Simulation summary

Q: What does RPBE give for cubic Ru (elemental ruthenium) (space group Fm$\bar{3}$m) (in tension along [111], other stresses relaxed) (remark: past the first instability in r2SCAN)?
A: The true stress σ at a tensile strain of 5% is 23.2 GPa, the true stress σ at a tensile strain of 7.5% is 31.6 GPa, the true stress σ at a tensile strain of 10% is 37.9 GPa, the true stress σ at a tensile strain of 12.5% is 42.2 GPa, the true stress σ at a tensile strain of 15% is 44.8 GPa and the true stress σ at a tensile strain of 17.5% is 45.9 GPa.

Q: What does DFT (PBEsol) give for cubic RuAl (ruthenium monoaluminide) (space group Pm$\bar{3}$m) (under a constant hydrostatic pressure of 4 GPa, in tension along [111], other stresses relaxed, stress and strain counted from the hydrostatic state)?
A: The true stress σ at a tensile strain of 1% is 3.41 GPa, the true stress σ at a tensile strain of 2.5% is 7.92 GPa, the true stress σ at a tensile strain of 5% is 14.1 GPa, the true stress σ at a tensile strain of 7.5% is 18.8 GPa, the true stress σ at a tensile strain of 10% is 22.2 GPa and the true stress σ at a tensile strain of 12.5% is 24.6 GPa.

Task: estimate the RPBE result for WSi2 (space group I4/mmm) (C11b structure, in tension along [001], other stresses relaxed).
Answer: true stress σ at a tensile strain of 1% 4.66 GPa, true stress σ at a tensile strain of 2.5% 10.8 GPa, true stress σ at a tensile strain of 5% 19.1 GPa and true stress σ at a tensile strain of 7.5% 25.4 GPa

Task: estimate the RPBE result for cubic Mo (molybdenum) (space group Im$\bar{3}$m) (under a constant hydrostatic tension of 2 GPa, in tension along [100], other stresses relaxed, stress and strain counted from the hydrostatic state).
Answer: true stress σ at a tensile strain of 1% 3.51 GPa, true stress σ at a tensile strain of 2.5% 8.44 GPa, true stress σ at a tensile strain of 5% 15.6 GPa, true stress σ at a tensile strain of 7.5% 21.2 GPa, true stress σ at a tensile strain of 10% 25.2 GPa and true stress σ at a tensile strain of 11.2% 26.3 GPa

Task: estimate the r2SCAN meta-GGA result for cubic Ge (germanium) (space group Fd$\bar{3}$m) (in uniaxial strain normal to (111), lateral lattice held).
Answer: true stress σ at a tensile strain of 18% 14.2 GPa, true stress σ at a tensile strain of 19.5% 14.1 GPa and true stress σ at a tensile strain of 21% 13.2 GPa

Q: What does RPBE give for Ta (space group Im-3m) (under a constant hydrostatic tension of 2 GPa, in tension along [111], other stresses relaxed, stress and strain counted from the hydrostatic state) (remark: past the first instability in r2SCAN)?
A: The true stress σ at a tensile strain of 35% is 25.7 GPa, the true stress σ at a tensile strain of 37.5% is 25.7 GPa and the true stress σ at a tensile strain of 40% is 25.1 GPa.

Task: estimate the DFT (PBEsol) result for cubic W (wolfram) (space group Im$\bar{3}$m) (under a constant hydrostatic tension of 2 GPa, in tension along [111], other stresses relaxed, stress and strain counted from the hydrostatic state).
Answer: true stress σ at a tensile strain of 15% 32.5 GPa, true stress σ at a tensile strain of 17.5% 35.8 GPa, true stress σ at a tensile strain of 20% 38.2 GPa, true stress σ at a tensile strain of 22.5% 39.9 GPa, true stress σ at a tensile strain of 25% 40.4 GPa and true stress σ at a tensile strain of 27.5% 39.2 GPa

Task: estimate the DFT (PBEsol) result for tetragonal In (indium metal) (space group I4/mmm) (body-centred tetragonal structure, in tension along [110], other stresses relaxed) (remark: in r2SCAN the structure is unstable, or nearly so, even before it's strained; so low a stress is rough, and there may be a later peak).
Answer: true stress σ at a tensile strain of 2.3% 0.11 GPa, true stress σ at a tensile strain of 2.5% 0.09 GPa and true stress σ at a tensile strain of 5% -0.11 GPa

Task: estimate the r2SCAN meta-GGA result for cubic TiN (titanium(III) nitride) (space group Fm$\bar{3}$m) (under a constant hydrostatic pressure of 8 GPa, in tension along [111], other stresses relaxed, stress and strain counted from the hydrostatic state).
Answer: true stress σ at a tensile strain of 15% 64.5 GPa and true stress σ at a tensile strain of 17.5% 73.6 GPa

Task: estimate the r2SCAN meta-GGA result for Si (space group Fd-3m) (in tension along [100], other stresses relaxed).
Answer: true stress σ at a tensile strain of 30% 30.0 GPa and true stress σ at a tensile strain of 32.5% 28.3 GPa

Q: What does optB88-vdW give for hexagonal C (carbon) (space group P6$_{3}$/mmc) (graphitic structure, in tension along [2-1-10], other stresses relaxed)?
A: The true stress σ at a tensile strain of 1% is 9.89 GPa, the true stress σ at a tensile strain of 2.5% is 23.7 GPa, the true stress σ at a tensile strain of 5% is 44.3 GPa, the true stress σ at a tensile strain of 7.5% is 61.6 GPa, the true stress σ at a tensile strain of 10% is 76.2 GPa and the true stress σ at a tensile strain of 12.5% is 88.0 GPa.

Task: estimate the r2SCAN meta-GGA result for cubic CoAl (cobalt monoaluminide) (space group Pm$\bar{3}$m) (in tension along [111], other stresses relaxed) (remark: run without spin, though a magnetic state lies lower at the highest stress).
Answer: true stress σ at a tensile strain of 15% 30.3 GPa, true stress σ at a tensile strain of 17.5% 31.8 GPa, true stress σ at a tensile strain of 20% 32.8 GPa, true stress σ at a tensile strain of 22.5% 33.3 GPa, true stress σ at a tensile strain of 25% 33.5 GPa and true stress σ at a tensile strain of 27.5% 33.5 GPa